Computed values

HSE06 on r²SCAN geometries gives an O atom (bonded to 2 In and 2 Zn; 3.19 Å from the defect) at an O vacancy (charge 0; the missing O was bonded to 2 In, 1 Ga and 1 Zn; nearest metals Ga at 1.5 Å, Zn at 1.8 Å, In at 2.0 Å, In at 2.5 Å and Zn at 3.3 Å) in a-InGaZnO4 (cooling rate 3 K/ps) (remark: such values missed their lab check; a learned potential made the glass) a nuclear quadrupole coupling constant C_Q of ¹⁷O of -1.74 MHz.

transition-state theory on rev-vdW-DF2//r²SCAN+rVV10 gives the reaction MoCl5 → MoCl4* + Cl* at a full inhibitor layer of bis(dimethylamino)dimethylsilane (bound by SiMe2(NMe2)2 → SiC6H17N2* + ½ H2; 1.9 per nm²) on bare Ru(0001) (1.57 nm² cell, gas at 10 Pa) (remark: not checked against measurements; an unconfirmed saddle; the inhibitors move aside, over an unknown barrier; with estimated vibrations) a lg(k_rev/s⁻¹), T = 400 °C of 11.7 and a log10 of the reaction probability at 400 °C of 0.0.

RPBE//rev-vdW-DF2 predicts that CH3C(N)NC(CH2)CH2_ads on copper (111) (remark: the same calculation in rev-vdW-DF2 missed its lab check) has an energy of formation from CH4(g), NH3(g) and H2(g) of 8.89 eV.

LAK on r²SCAN geometries predicts that an In atom (neighbours O at 2.07, 2.13, 2.13, 2.19 and 2.48 Å; nearest metal Ga at 3.09 Å; 4.04 Å from the defect) at an O vacancy holding two H (charge +1; as H2; the missing O was bonded to 1 In, 2 Ga and 1 Zn; nearest metals Ga at 2.1 Å, Ga at 2.3 Å, In at 2.4 Å, Zn at 2.8 Å and Ga at 3.4 Å) in non-crystalline In–Ga–Zn oxide with [In]:[Ga]:[Zn] = 2:3:1 (remark: not checked against measurements; a learned potential made the glass; the isotropic part lacks core polarization; this form is never the stable one in HSE06) has a ¹¹⁵In Fermi contact hyperfine coupling of 73.0 MHz, a ¹¹⁵In A-tensor principal value (smallest by absolute value) of 72.0 MHz, an A_mid(¹¹⁵In) (hyperfine principal value of intermediate magnitude) of 73.0 MHz and a ¹¹⁵In A-tensor principal value (largest by absolute value) of 73.0 MHz.

PBEsol on rescaled r²SCAN geometries gives O at a vacancy trap on the Al sublattice of trinickel aluminide (Ni3Al) (Pm-3m) (remark: not checked against measurements; run without spin, though r2SCAN would give the crystal moments) a base-10 logarithm of the number of vacancies per host atom needed to bind half of the oxygen atoms at 100 °C of -16.0, a base-10 logarithm of the number of vacancies per host atom needed to bind half of the oxygen atoms at 400 °C of -9.3 and a base-10 logarithm of the number of vacancies per host atom needed to bind half of the oxygen atoms at 800 °C of -6.1.

rev-vdW-DF2 on r²SCAN+rVV10 geometries gives the reaction Si-CH3 + HF → Si-F + CH4 of one molecule with one Si-CH3 bond in Si22C22O33H66 model of organosilicate glass (SiCOH) with a methyl-to-silicon ratio of 1 (one typical bond, r = 1.84 Å, θ(Si–C–X) = 110°/111°/113°, nearest neighbors of attacked Si: 3 O and 1 C, of leaving C: 3 H and 1 Si) (remark: not checked against measurements; the glass is a bond-switching model) a relative energy ΔE of the reactant complex (free gas + empty glass = 0) of -0.49 eV.

ωB97M-V//r²SCAN+rVV10 gives RuCp2 adsorbed on amorphous SiO2 with 4.1 F per nm² (non-dissociative adsorption, θ = 0.69 nm⁻²) (remark: not checked against measurements; one small patch, and a learned potential made the glass; the surface is metastable, as it has a lower form) an E_ad (negative values indicate attraction to the surface) of -0.65 eV.

r²SCAN-D4//ωB97X-D3(BJ) gives the gas-phase dissociative ionization e⁻ + Ir(EtCp)(CO) → Ir(CO) + EtCp⁺ + 2 e⁻ (remark: not checked against measurements; a ground state's spin is unsure) a thermodynamic threshold (T = 0 K) of 11.00 eV.